First-principles data

1. Pb₃CdTe₄ (R-3m): GFN1-xTB (tight binding) bulk modulus K 77 GPa
2. Mg₄As₂N (I4/mmm): DFT (r2SCAN) bulk modulus K 81 GPa
3. C₁₂H₄F₄Cl₂O₂ (P-1): PET-MAD-S 1.6+D3(BJ) (machine-learned potential) bulk modulus K 10 GPa
4. NbRu₄Al₃ (Cmmm): DFT-PBEsol bulk modulus K 232 GPa
5. InBP₂ (P-4m2): MACE-MPA-0 (machine-learned potential) bulk modulus K 81 GPa
6. InS (P-3m1): HSE06+D3 bulk modulus K 24 GPa
7. MnFe2Co4Ni2 (P3m1): PET-OMat-S (machine-learned potential) bulk modulus K 151 GPa
8. TiCuSiP (P4/nmm): GAM bulk modulus K 162 GPa
9. TiN (P-6m2): SevenNet-l3i5 (machine-learned potential) bulk modulus K 262 GPa; vs experiment: TiN (cubic, Fm-3m): bulk modulus = 325 GPa
10. TiW₂TaC₄ (C2/m): MACE-MPA-0 (machine-learned potential) bulk modulus K 303 GPa
11. Mg₆Ni₂Ag (P-3m1): DFT-PBEsol bulk modulus K 64 GPa
12. ordered Ba₀.₅Sr₀.₅Zn (R3m): DFT (r2SCAN) bulk modulus K 16 GPa
13. MgCdZn₂Te₄ (Amm2): PET-MAD-S 1.6 (machine-learned potential) bulk modulus K 42 GPa
14. CsKTeF₆ (P312): SevenNet-l3i5 (machine-learned potential) bulk modulus K 19 GPa
15. Sc2MnGa (P4/mmm): DFT-PBEsol bulk modulus K 88 GPa
16. Ta₂W₂Co (I4/mmm): PET-OMat-S (machine-learned potential) (remark: not the ground state) bulk modulus K 234 GPa
17. FeCoSn (P3m1): PET-OMat-S (machine-learned potential) bulk modulus K 140 GPa
18. Ba2AlSnAs (P21/m): MACE-MPA-0 (machine-learned potential) bulk modulus K 24 GPa
19. GaBP2 (R3m): DFT-PBEsol bulk modulus K 112 GPa
20. SrCa₅Te₆ (C2/m): PET-MAD-S 1.6 (machine-learned potential) bulk modulus K 40 GPa
21. BaLuP₂O₈ (P-3m1): MACE-MPA-0 (machine-learned potential) bulk modulus K 64 GPa
22. cubic SrMoO₃ (Pm-3m): DFT-PBEsol bulk modulus K 202 GPa
23. MnCo₂Ni₉ (I4/mmm), I4/mmm site ordering, fraction of unlike pairs = 67%: MACE-MPA-0 (machine-learned potential) bulk modulus K 205 GPa
24. SbGa₃N₂P₂ (P3m1): MACE-MPA-0 (machine-learned potential) bulk modulus K 73 GPa
25. SnSi7C3Ge5 (R3m): DFT-PBEsol bulk modulus K 95 GPa
26. Sr₂CdSb₂ (Cmc2₁): DFT (r2SCAN) bulk modulus K 34 GPa
27. AgIn₂BiSe₂ (I-4m2): DFT (r2SCAN) bulk modulus K 44 GPa
28. Y4BiS3 (I4/mmm): PET-OMat-S (machine-learned potential) bulk modulus K 77 GPa
29. Sc₄FeAl₃ (P4/mmm): PET-OMat-S (machine-learned potential) bulk modulus K 83 GPa
30. AgPbSeF (P4/nmm): DFT (r2SCAN) bulk modulus K 64 GPa
31. Mn₃Pt₁₂Cu (P4/mmm): DFT (r2SCAN) bulk modulus K 232 GPa
32. Ba₃PdO₄ (R-3c): PET-OMat-S (machine-learned potential) bulk modulus K 67 GPa